Q: What does HSE06 give for hexagonal PdAg2O3 (space group P63cm)?
A: The theoretical lowest direct bandgap is 1.60 eV.